{"formula": "acidic Hf–N hydrolysis of Hf(OH)3-NHHf(OH)3 (oxidized Hf nitride surface cluster) with H3O⁺(aq)", "case": "hydrolytic pathway, 1 M etchant, 3 added explicit waters", "xc": "ωB97M-V/SMD//B3LYP-D4", "remark": "this method missed its lab check; includes the metal's uptake of water; the metal may hold too few waters; forms with a further bridge, which can be much lower, were left out", "Gibbs free energy of association of the separated reactants into the reactant complex at 25 °C [kJ mol⁻¹]": -197.4}
{"formula": "Si-C bond cleavage of the SiF3-CF3 cluster by molecular HF in aqueous solution (pristine or plasma-exposed low-k film model)", "case": "3 added explicit waters, c(etchant) = 1 mol/L, along the associative path", "xc": "LC-ωPBE-D3(BJ)/SMD//B3LYP-D4", "remark": "this method missed its lab check", "Gibbs free energy of association of the separated reactants into the reactant complex at 25 °C [kJ mol⁻¹]": 34.2, "ΔG_IM relative to the sum of the isolated reactants (adduct intermediate, T = 25 °C) [kJ mol⁻¹]": -49.0, "second-transition-state Gibbs free energy relative to the reactant asymptote, Si-O forms, Si-C breaks and H transfer, 25 °C [kJ mol⁻¹]": 77.8, "G_rel of the product complex (25 °C, reference: infinitely separated reactants) [kJ mol⁻¹]": -149.9}
{"formula": "aqueous-phase F⁻ attack that cleaves the Si–N bond of the SiN_x model cluster Si(NH2)2(OH)-NHSiH3", "case": "no additional explicit waters, 1 M etchant, associative pathway", "xc": "r2SCAN-D4/SMD//B3LYP-D4", "remark": "this method missed its lab check; with so few waters the separated reactants lie too high, so the etchant seems too reactive", "Gibbs free energy of association of the separated reactants into the reactant complex at 25 °C [kJ mol⁻¹]": -35.2, "G(TS1) − G(separated reactants) for Si–F formation at 25 °C [kJ mol⁻¹]": 2.1, "ΔG_IM relative to the sum of the isolated reactants (adduct intermediate, T = 25 °C) [kJ mol⁻¹]": -34.6, "ΔG(TS2, Si–N cleavage + H transfer) vs. separated reactants at 25 °C [kJ mol⁻¹]": 30.1, "G_rel of the product complex (25 °C, reference: infinitely separated reactants) [kJ mol⁻¹]": -46.9}
{"formula": "aqueous cleavage of the Si-P bond of Si(OH)3-PH2 (a cluster model of phosphorus-doped silicon) by F⁻", "case": "3 added explicit waters, c(etchant) = 1 mol/L, along the associative path", "xc": "LC-ωPBE-D3(BJ)/SMD//B3LYP-D4", "remark": "this method missed its lab check", "Gibbs free energy of association of the separated reactants into the reactant complex at 25 °C [kJ mol⁻¹]": 15.1, "G(TS1) − G(separated reactants) for Si–F formation at 25 °C [kJ mol⁻¹]": 42.1, "relative free energy ΔG of the adduct IM1 at 25 °C (separated reactants taken as zero) [kJ mol⁻¹]": 33.1, "Gibbs energy of the Si–P cleavage transition state (TS2) at 25 °C measured from the reactants at infinite separation [kJ mol⁻¹]": 48.2, "ΔG(separated reactants → Int2) at 25 °C, with the bond cleaved and a new substituent on the central atom [kJ mol⁻¹]": 23.1, "ΔG(separated reactants → H-transfer TS3) at 25 °C [kJ mol⁻¹]": 27.0}
{"formula": "aqueous cleavage of the Si-C bond of Si(OH)F2-CH2SiH3 (a cluster model of SiC or SiCO) by OH⁻ with N(CH3)4⁺", "case": "1 M pre-complexed etchant, +3 explicit H2O, associative route", "xc": "r2SCAN-D4/SMD//B3LYP-D4", "remark": "this method missed its lab check", "Gibbs free energy of association of the separated reactants into the reactant complex at 25 °C [kJ mol⁻¹]": -35.3, "ΔG‡(TS1) relative to separated reactants (Si–O formation + 2 H transfers, 25 °C) [kJ mol⁻¹]": 17.4, "ΔG_IM relative to the sum of the isolated reactants (adduct intermediate, T = 25 °C) [kJ mol⁻¹]": -35.9, "free energy of the second transition state (Si–C bond breaking and hydrogen transfer) relative to the isolated reactants at 25 °C [kJ mol⁻¹]": 82.5, "G_rel of the product complex (25 °C, reference: infinitely separated reactants) [kJ mol⁻¹]": -132.8}
{"formula": "Ta–O bond cleavage in TaO(OH)2-OTaO(OH)2 (a cluster model of Ta2O5) by H2PO4⁻ in aqueous solution", "case": "explicit solvation by 3 further H2O, 1 mol dm⁻³ etchant, mechanism in which the metal first coordinates the new ligand", "xc": "ωB97M-V/SMD//B3LYP-D4", "remark": "this method missed its lab check; includes the metal's uptake of water; the metal may hold too few waters; forms with a further bridge, which can be much lower, were left out", "Gibbs free energy of association of the separated reactants into the reactant complex at 25 °C [kJ mol⁻¹]": -82.7, "G(TS1) − G(separated reactants) for Ta–O formation at 25 °C [kJ mol⁻¹]": -68.3, "relative Gibbs energy of intermediate 1 (bond intact, new group other than H2O on the metal center, 25 °C, separated reactants = 0) [kJ mol⁻¹]": -119.7, "ΔG(separated reactants → TS2) at 25 °C (H transfer) [kJ mol⁻¹]": -96.9, "ΔG of the second intermediate vs. separated reactants (bond intact, new ligand other than H2O on the metal, 25 °C) [kJ mol⁻¹]": -102.7, "Gibbs free energy of TS3 (Ta-O bond cleavage) relative to the separated reactants at 25 °C [kJ mol⁻¹]": -66.3}
{"formula": "Si–Si bond cleavage in the silicon cluster model SiH2(SiH3)-SiH3 by HF and acetic acid in aqueous solution", "case": "1 M pre-complexed etchant, +3 explicit H2O, associative route", "xc": "ωB97M-V/SMD//B3LYP-D4", "remark": "this method missed its lab check", "Gibbs free energy of association of the separated reactants into the reactant complex at 25 °C [kJ mol⁻¹]": 27.3}
{"formula": "H3O⁺-assisted cleavage of the Sc–N bond by HF in water for the Sc(OH)F(H2O)-NHSc(OH)2(H2O) cluster model of ScN", "case": "via initial addition of the incoming ligand to the metal, 1 M etchant as a preformed complex, 3 added explicit waters", "xc": "LC-ωPBE-D3(BJ)/SMD//B3LYP-D4", "remark": "this method missed its lab check; includes the metal's uptake of water; the metal may hold too few waters; forms with a further bridge, which can be much lower, were left out", "Gibbs free energy of association of the separated reactants into the reactant complex at 25 °C [kJ mol⁻¹]": -167.3, "G(TS1) − G(separated reactants) for Sc–F formation at 25 °C [kJ mol⁻¹]": -133.1, "Gibbs free energy of the intermediate (bond intact, new non-water ligand on the metal) relative to the separated reactants at 25 °C [kJ mol⁻¹]": -196.3, "ΔG(TS2, Sc–N cleavage + H transfer) vs. separated reactants at 25 °C [kJ mol⁻¹]": -143.1, "G_rel of the product complex (25 °C, reference: infinitely separated reactants) [kJ mol⁻¹]": -254.0}
{"formula": "the aqueous cleavage of the Si-N bond of Si(OSi(OH)3)(OH)2-NHSiH3 (a cluster model of nitride with silica on it) by HF with H3PO4", "case": "3 further explicit waters, etchant at 1 mol/L, its parts already together, associative path", "xc": "LC-ωPBE-D3(BJ)/SMD//B3LYP-D4", "remark": "this method missed its lab check", "Gibbs free energy of association of the separated reactants into the reactant complex at 25 °C [kJ mol⁻¹]": 9.9, "G(TS1) − G(separated reactants) for Si–F formation at 25 °C [kJ mol⁻¹]": 23.9, "ΔG_IM relative to the sum of the isolated reactants (adduct intermediate, T = 25 °C) [kJ mol⁻¹]": -14.9, "Gibbs energy of the Si–N cleavage transition state (TS2) at 25 °C measured from the reactants at infinite separation [kJ mol⁻¹]": -5.3, "G_rel of the product complex (25 °C, reference: infinitely separated reactants) [kJ mol⁻¹]": -51.9}
{"formula": "wet-chemical oxidation of the Si-H bond in a Si(SiH3)2F-H cluster representing silicon by aqueous ClO⁻", "case": "reactants plus 3 explicit H2O, etchant conc. 1 M, multistep oxidative route", "xc": "ωB97M-V/SMD//B3LYP-D4", "remark": "this method missed its lab check", "Gibbs free energy of association of the separated reactants into the reactant complex at 25 °C [kJ mol⁻¹]": 20.8, "ΔG_IM relative to the sum of the isolated reactants (adduct intermediate, T = 25 °C) [kJ mol⁻¹]": -4.5, "ΔG of TS2 relative to the separated reactants (H–O formation, Si–H and O–Cl cleavage, 25 °C) [kJ mol⁻¹]": 54.2, "G_rel of the product complex (25 °C, reference: infinitely separated reactants) [kJ mol⁻¹]": -399.4}
{"formula": "aqueous cleavage of the Si-O bond of Si(OH)2-O in the ring Si(OH)2O(SiH2O)3 (a cluster model of SiO2) by F⁻ with NH4⁺", "case": "1 M pre-complexed etchant, +3 explicit H2O, associative route", "xc": "LC-ωPBE-D3(BJ)/SMD//B3LYP-D4", "remark": "this method missed its lab check", "Gibbs free energy of association of the separated reactants into the reactant complex at 25 °C [kJ mol⁻¹]": 14.4, "G(TS1) − G(separated reactants) for Si–F formation at 25 °C [kJ mol⁻¹]": 39.8, "ΔG_IM relative to the sum of the isolated reactants (adduct intermediate, T = 25 °C) [kJ mol⁻¹]": 25.0, "Gibbs energy of the Si–O cleavage transition state (TS2) at 25 °C measured from the reactants at infinite separation [kJ mol⁻¹]": 66.6, "G_rel of the product complex (25 °C, reference: infinitely separated reactants) [kJ mol⁻¹]": 31.9}
{"formula": "the aqueous cleavage of the Al-O bond of Al(OH)2(H2O)-OAl(OH)2(H2O) (a cluster model of Al2O3) by oxalic acid", "case": "3 further explicit waters, etchant at 1 mol/L, a path on which the metal first binds the new group", "xc": "PBE0-D3(BJ)/SMD//B3LYP-D4", "remark": "this method missed its lab check; includes the metal's uptake of water; the metal may hold too few waters; forms with a further bridge, which can be much lower, were left out", "Gibbs free energy of association of the separated reactants into the reactant complex at 25 °C [kJ mol⁻¹]": -48.9, "G(TS1) − G(separated reactants) for Al–O formation at 25 °C [kJ mol⁻¹]": -9.4, "relative Gibbs energy of intermediate 1 (bond intact, new group other than H2O on the metal center, 25 °C, separated reactants = 0) [kJ mol⁻¹]": -53.0, "Gibbs energy of the Al–O bond-forming transition state (TS2) at 25 °C measured from the reactants at infinite separation [kJ mol⁻¹]": -30.9}
{"formula": "the aqueous cleavage of the Si-O bond of Si(OSiH3)(OH)2-OH (a cluster model of SiO2) by H2PO4⁻", "case": "3 further explicit waters, etchant at 1 mol/L, associative path", "xc": "PBE0-D3(BJ)/SMD//B3LYP-D4", "remark": "this method missed its lab check", "Gibbs free energy of association of the separated reactants into the reactant complex at 25 °C [kJ mol⁻¹]": 0.1, "G(TS1) − G(separated reactants) for Si–O formation at 25 °C [kJ mol⁻¹]": 41.7, "relative free energy ΔG of the adduct IM1 at 25 °C (separated reactants taken as zero) [kJ mol⁻¹]": 31.6, "ΔG(separated reactants → TS2) at 25 °C (H transfer) [kJ mol⁻¹]": 42.1, "Gibbs free energy of the second intermediate (adduct) relative to the separated reactants at 25 °C [kJ mol⁻¹]": 42.3, "Gibbs free energy of TS3 (Si-O bond cleavage) relative to the separated reactants at 25 °C [kJ mol⁻¹]": 49.7}
{"formula": "the aqueous cleavage of the Sn-O bond of Sn(OH)3-OSn(OH)3 (a cluster model of SnO2) by water", "case": "6 further explicit waters, in pure water, hydrolysis", "xc": "r2SCAN-D4/SMD//B3LYP-D4", "remark": "this method missed its lab check; a structure keeps a stray imaginary mode; includes the metal's uptake of water; the metal may hold too few waters; forms with a further bridge, which can be much lower, were left out", "Gibbs free energy of association of the separated reactants into the reactant complex at 25 °C [kJ mol⁻¹]": -136.8}
{"formula": "Ti–O bond cleavage in Ti(OH)3-OTi(OH)3 (a cluster model of TiO2) by OH⁻ in aqueous solution", "case": "1 further explicit water, etchant at 1 mol/L, hydrolysis", "xc": "ωB97M-V/SMD//B3LYP-D4", "remark": "this method missed its lab check; includes the metal's uptake of water; the metal may hold too few waters; with so few waters the separated reactants lie too high, so the etchant seems too reactive; forms with a further bridge, which can be much lower, were left out", "Gibbs free energy of association of the separated reactants into the reactant complex at 25 °C [kJ mol⁻¹]": -64.2, "Gibbs free energy of activation for Ti–O bond cleavage at 25 °C relative to the separated reactants [kJ mol⁻¹]": -35.2, "G_rel of the product complex (25 °C, reference: infinitely separated reactants) [kJ mol⁻¹]": -42.0}
{"formula": "aqueous-phase reaction of H2O with GeH2(GeH3)-GeH3 (Ge cluster model) that breaks the Ge-Ge bond", "case": "1 extra explicit H2O, pure water, direct path, no adduct", "xc": "PBE0-D3(BJ)/SMD//B3LYP-D4", "remark": "this method missed its lab check", "Gibbs free energy of association of the separated reactants into the reactant complex at 25 °C [kJ mol⁻¹]": 17.4, "Gibbs energy of the transition state relative to the separated reactants (Ge-O forming, Ge-Ge breaking and H transfer, 25 °C) [kJ mol⁻¹]": 186.7, "G_rel of the product complex (25 °C, reference: infinitely separated reactants) [kJ mol⁻¹]": 46.5}